Calculated properties

compound; symmetry; method; result; measured
O₆V₅; P1̄; r²SCAN+U; "D_calc 5.14 g/cm3; decomposition energy (negative if stable) -7 meV/atom"; -
B₁₂Be₂Mg₅; P6/mmm; PBE; "D_calc 2.52 g/cm3; decomposition energy (negative if stable) 5 meV/atom; atomization energy per atom 4.85 eV/atom; N(EF) 0.17 per eV per atom"; -
CrLi₂O₄; I4̄2d; r2SCAN; "D_calc 2.67 g/cm3; decomposition energy (negative if stable) 13 meV/atom; atomization energy per atom 4.70 eV/atom"; CrLi2O4 (phenacite structure, R-3): density 2.426 g/cm³
Al₂MgS₄; I4̄; r2SCAN; "D_calc 2.21 g/cm3; decomposition energy (negative if stable) 6 meV/atom; atomization energy per atom 4.35 eV/atom"; -
CdGaInTe₄; I4̄; r²SCAN+rVV10; "D_calc 5.64 g/cm3; decomposition energy (negative if stable) 9 meV/atom; atomization energy per atom 2.88 eV/atom"; -
NiO₆SiTm₂; P2₁/c; PBE; "D_calc 8.36 g/cm3; decomposition energy (negative if stable) 134 meV/atom"; -
F₈NiPb; P1̄; PBE; "D_calc 4.58 g/cm3; decomposition energy (negative if stable) -14 meV/atom; atomization energy per atom 3.28 eV/atom"; -
Fe₄NiS₄; Cmcm; r²SCAN+rVV10; "D_calc 4.53 g/cm3; decomposition energy (negative if stable) 108 meV/atom; atomization energy per atom 4.48 eV/atom; N(EF) 0.28 per eV per atom"; -
CrMnO₄; Imma; r²SCAN+U; "D_calc 4.22 g/cm3; decomposition energy (negative if stable) 170 meV/atom; N(EF) 0.16 per eV per atom"; -
O₉Rb₂Zr₄; R3̄m; r2SCAN; "D_calc 4.84 g/cm3; atomization energy per atom 6.56 eV/atom"; -
PbSn2Br2F4; C2/m; vdW-DF-cx; D_calc 5.99 g/cm3; -
Al₃AsP₂; P4₂/mmc; r2SCAN; "D_calc 2.30 g/cm3; decomposition energy (negative if stable) 206 meV/atom; atomization energy per atom 3.91 eV/atom"; -